DFT results

hydroxylated (-111) surface of monoclinic HfO2 (2.3 terminal OH/nm², 2.3 bridging OH/nm², 2.3 H2O/nm²), Hf atom (bonded to 4 N, and to O of the surface) of intact adsorbed Hf(NEtMe)4, adsorbed at a surface density of 0.76 × 10¹⁴ per cm² by HSE06 ΔSCF on r²SCAN+rVV10 geometries (remark: its lab check passed, but had no case like this; at best metastable, as a reacted form is lower; a bond of the surface opens; less sure for a transition metal in a compound) → Hf 4f7/2 BE shift from the substrate signal -0.63 eV